Calculated properties

crystal & space group & system & functional & remark & result \\
\hline
bare Mo(110) & - & reaction Mo(cht)(CO)3 → Mo(cht)(CO)2* + CO* (Mo(cht)(CO)3 = tricarbonyl(cycloheptatriene)molybdenum) at a full inhibitor layer of butanethiol (bound by BuSH → C4H9S* + ½ H2; 5.9 per nm²), less one molecule per cell,, 1.54 nm² cell, gas at 10 Pa & transition-state theory on optB88-vdW//r²SCAN+rVV10 & not checked against measurements; a higher saddle may lie on the way; a spectator ligand has slipped on or left its metal; from a constrained structure, not a true saddle; other bonds change too; the inhibitors move aside, over an unknown barrier; the top may be a constrained point on the way into the layer; with estimated vibrations & log10 of the net rate per site in s⁻¹ at 150 °C, ignoring competing reactions -25.0; log10 of the net rate per site in s⁻¹ at 250 °C, ignoring competing reactions -20.9; log10 of the net rate per site in s⁻¹ at 350 °C, ignoring competing reactions -18.2 \\
face-centered cubic Ir & - & vacancy-mediated Pt diffusion on the Ir sublattice, path: the lowest for long-range travel & DFT (r2SCAN) & the same calculation in PBEsol missed its lab check & lowest principal value of the elastic dipole difference, saddle point minus orientation-averaged ground state (positive = expansive) -1.4 eV; second-largest eigenvalue of the migration dipole tensor P_sad − ⟨P_gs⟩, ground state averaged over its orientations, positive sign for dilation 6.3 eV; largest principal value of the saddle-point elastic dipole tensor relative to the orientationally averaged ground-state dipole tensor (positive for lattice expansion) 20.6 eV \\
monoclinic HfO2, space group P21/c, doped with magnesium (9.38% of cation sites) and containing 4.69% compensating oxygen vacancies & - & zero pressure, one Hf29Mg3O61 SQS & r²SCAN+rVV10 & not checked against measurements & minimum pseudocubic lattice parameter 5.111 Å; median of the three pseudocubic lattice parameters 5.124 Å; largest of the three pseudocubic cell lengths 5.268 Å \\
Fe + Y system (two neutral atoms in free space) & - & in the lowest electronic state located & scalar-relativistic r²SCAN & - & HOMO eigenvalue at an interatomic distance of 0.6 Å -2.98 eV; HOMO eigenvalue at an interatomic distance of 0.7 Å -2.87 eV; HOMO eigenvalue at an interatomic distance of 0.8 Å -2.97 eV; HOMO eigenvalue at an interatomic distance of 0.9 Å -2.95 eV; HOMO eigenvalue at an interatomic distance of 1 Å -2.91 eV; HOMO eigenvalue at an interatomic distance of 1.1 Å -2.89 eV \\
missing oxygen atom in amorphous In-Ga-Zn oxide with In, Ga and Zn in the atomic ratio 1:1:2 & - & 162-atom cell, configuration 8, Fermi energy at the conduction band edge, ½O2 reference & HSE06 (relaxed in HSE06) & a learned potential made the glass; not checked against measurements; corrected for the glass's own relaxation & combined formation (lowest) and long-range migration energy, E_f + E_b, in the +2 charge state 3.59 eV \\
surface of dried amorphous SiO2, with exposed Si atoms under strain and 1.4 free OH per square nanometre & - & C atom (bonded to 3 C and Ru; one of 3 alike) of intact adsorbed (2,4-dimethylpentadienyl)(ethylcyclopentadienyl)ruthenium, adsorption density 0.69 nm⁻² & PBEsol ΔSCF on r²SCAN+rVV10 geometries & not checked against measurements; one small patch, and a learned potential made the glass; the surface is metastable, as it has a lower form & core-level C 1s binding-energy shift (relative to C bonded to 3 C and Ru in gaseous Ru(EtCp)(dmpd), 1.42, 1.43, 1.50 and 2.23 Å from its heavy neighbours) 1.72 eV \\
the fourth transition state in the aqueous cleavage of the Ge-O bond of GeF3-OGe(OH)3 (a cluster model of GeO2) by HCl & - & 3 further explicit waters, etchant at 1 mol/L, its parts already together, associative path; at this point: H transfer & B3LYP-D4/C-PCM & - & internuclear distance of the scissile Ge–O bond to the leaving group 2.045 Å; absolute value of the imaginary frequency 504 cm^-1 \\
amorphous In-Ga oxide (In:Ga = 1:1) & - & Ga atom (bonded to 4 O; 2.68 Å from the defect) at an O vacancy holding one H (charge +1; as H on metal; the missing O was bonded to 1 In and 3 Ga; nearest metals Ga at 1.8 Å, In at 2.0 Å, Ga at 2.5 Å, Ga at 2.7 Å and Ga at 3.0 Å) & HSE06 on r²SCAN geometries & such values missed their lab check; a learned potential made the glass & quadrupole interaction constant C_Q of the ⁷¹Ga nucleus 19.5 MHz \\
rutile (TiO2) & - & point defect Ag_Ti, total magnetic moment 1 μB for q = 0 and 0 μB for q = -1, metastable configuration at q = 0 & DFT (r2SCAN) & the spin is unsure; the carrier changes its orbital on the way; depends on the cell's size; such barriers missed their lab check, and real ones can be far lower & non-radiative electron-capture barrier by Marcus theory, starting from charge state 0 0.56 eV \\
rearranged form of bare C54-TiSi2(001), after adsorbing 7.7 Cl per nm² & - & removal of one surface atom as TiCl4(g), 1.57 nm² supercell & rev-vdW-DF2//r²SCAN+rVV10 & not checked against measurements; a rebuilt layer, which a real surface needn't reach; an upper bound & ΔE_removal at the most favorable site found, with any ligands drawn from the surface 1.02 eV \\
amorphous InGaZnO4 of low density (5.53 g/cm³) & - & O atom (bonded to 1 In, 1 Ga and 2 Zn; 3.04 Å from the defect) at interstitial H (charge -1; as a hydroxyl; nearest metals Ga at 2.3 Å, Zn at 2.6 Å, In at 2.8 Å, In at 2.8 Å and Zn at 2.9 Å) & DFT (r2SCAN) & not checked against measurements; a learned potential made the glass; it may ionize in a larger cell; metals trap two of the electrons, and in HSE06 such forms are almost never as stable as charge +1; includes a lasting rearrangement of the glass; without the cell's charged background, about 0.2 eV higher per unit of positive charge; with the core hole its sign may differ & initial-state O 1s binding energy relative to the average for oxygen in the defect-free film 0.28 eV; initial-state O 1s core-level binding energy shift relative to the same atom in the defect-free structure 0.21 eV \\
[Hf(H3SiO4)(OH)(H2O)5]²⁺(aq) & - & distorted pentagonal bipyramidal, singlet, ligand bound by 1 O, protonated at O ×3; ligand, in any protonation state: silicate & ωB97M-V/SMD//B3LYP-D4 with no outer waters & - & highest occupied orbital eigenvalue ε_H -11.281 eV; LUMO level (possibly a diffuse orbital) 0.287 eV; solvation free energy (continuum model) -996.5 kJ/mol; dipole moment about the center of mass 21.88 D \\
Ru & P63/mmc & adsorbed atomic O on the (0001) surface, unreconstructed, with the B step (close-packed, with a triangular microfacet), on the vicinal (01-19) surface with terraces 10.5 Å wide on average, between A and B steps in turn, one O per 8.1 Å of step, with O at the step, in an hcp hollow, bonded to 2 Ru of the terrace and 1 Ru of the step's edge & DFT (PBEsol) & - & height h above the ideal (unrelaxed) step edge 1.13 Å; lateral offset from the unrelaxed step edge toward the lower terrace -1.57 Å; d_min(O-Ru) 1.99 Å \\
an adlayer of NO on Al/Co-terminated CoAl(110) & - & 0.91 nm² cell & rev-vdW-DF2 & - & work function Φ at 1.1 nm⁻² 5.26 eV; mean Bader charge per adsorbate at 1.1 per nm² -0.70 e; work function Φ at 4.4 nm⁻² 5.74 eV; mean Bader charge per adsorbate at 4.4 per nm² -0.65 e; work function Φ at 6.6 nm⁻² 5.34 eV; mean Bader charge per adsorbate at 6.6 per nm² -0.88 e \\
GaEt3 adsorbed on hydroxylated monoclinic HfO2(-111), with 2.3 terminal OH, 2.3 bridging OH and 2.3 H2O per nm² & - & molecular adsorption, coverage 0.76 nm⁻² & ωB97M-V//r²SCAN+rVV10 & not checked against measurements; a bond of the surface opens & adsorption energy (negative if bound) -1.28 eV \\
Zn + Tc system (two neutral atoms in free space) & - & lowest electronic state found, relative to the separated-atom limit & scalar-relativistic MP2 & not checked against measurements & interatomic potential at 2.2 Å 0.422 eV; interatomic potential at 2.4 Å -0.031 eV \\
amorphous In-Ga oxide (In:Ga = 2:1) & - & In atom (bonded to 6 O; 2.59 Å from the defect) at interstitial H (charge -1; as a hydroxyl; nearest metals In at 2.5 Å, Ga at 2.5 Å, In at 2.6 Å, In at 2.6 Å and In at 2.9 Å) & DFT (r2SCAN) & not checked against measurements; a learned potential made the glass; it may ionize in a larger cell; metals trap two of the electrons, and in HSE06 such forms are almost never as stable as charge +1; includes a lasting rearrangement of the glass; without the cell's charged background, about 0.2 eV higher per unit of positive charge; with the core hole its sign may differ & initial-state In 1s binding energy relative to the average for indium in the defect-free film -0.26 eV; initial-state In 1s core-level binding energy shift relative to the same atom in the defect-free structure 0.17 eV \\
ZnS & F-43m & extrinsic stacking fault on (111), image separation of 50 Å & TASK on r²SCAN geometries & not checked against measurements; a shift away from the gap comes only from the repetition & calculated band gap reduction -0.008 eV; ΔE_v relative to the perfect crystal 0.004 eV; conduction-band-edge shift with respect to the defect-free crystal, ΔE_CBM 0.013 eV \\
gaseous FeOBr & - & name: bromooxoiron & binary-encounter-Bethe (BEB) theory on Hartree-Fock orbitals with an ωB97M-V threshold & not checked against measurements; its ionization threshold is unsure; Hartree-Fock's electronic state may differ from DFT's & peak electron-impact TICS 7.94 Å²; position of the maximum in the electron ionisation cross-section 78 eV \\
wet-etch step in which aqueous HF2⁻ breaks the Ge-O bond of the GeO2 cluster model Ge(OH)2F-OGe(OH)3 & - & associative pathway, 3 additional explicit waters, etchant concentration 1 mol/L & LC-ωPBE-D3(BJ)/SMD//B3LYP-D4 & this method missed its lab check; the change with temperature is unreliable & log10 of the pseudo-first-order Eyring rate constant per bond in s⁻¹ at 80 °C and 1 mol/L etchant 7.5 \\
pristine NiSi(010) in the Pnma setting with b as the smallest lattice parameter & - & C atom (in C2H5Ga; bonded to 2 H, C and Ga) of reacted GaEt3 (split into C2H5Ga (on Ni) and 2 × C2H5 (on Si)), adsorption density 0.89 nm⁻² & RPBE ΔSCF on r²SCAN+rVV10 geometries & its lab check passed, but had no case like this; the thin slab distorts; the surface is metastable, as it has a lower form; other products may be lower & C 1s core-level binding energy (CLBE, Fermi-level reference, aligned to one measured peak) 284.10 eV \\
O vacancy near the interface of m-HfO2(001) on a-SiO2 & - & 0.2 Å into the monoclinic HfO2 from interface 1, total charge +1, reaction: H in the O vacancy → the vacancy + H on a nearby anion & HSE06 + transition-state theory with a kT/h prefactor & one path at one site in one model; a route with other bond changes is lower; an end point may not be fully relaxed; not checked against measurements & log10 of the ZPE-corrected reverse rate constant in s⁻¹ at 125 °C 6.7; log10 of the ZPE-corrected reverse rate constant in s⁻¹ at 400 °C 9.5 \\
Pb atom inserted into amorphous Si3N4 & - & averaged over cells with only the lowest-energy site of each counted & DFT (r2SCAN) & not checked against measurements; a learned potential made the glass; the guest binds to a flaw of the glass in some cells & (2+/0) defect level above the top of the valence band 1.22 eV \\
amorphous Al2O3 with 7.2 OH per nm² & - & reaction HCOOH → O2CH* + H* (by O-H scission), 1.11 nm² cell, gas at 10 Pa & transition-state theory on optB88-vdW//r²SCAN+rVV10 & r2SCAN+rVV10 missed its lab check on sticking probabilities; includes a surface proton's move; one patch of a glass that a learned potential made; the slab has a lower form; with estimated vibrations & log10 of the first-order rate constant for reaction of the adsorbed species, in s⁻¹, at 250 °C 10.7 \\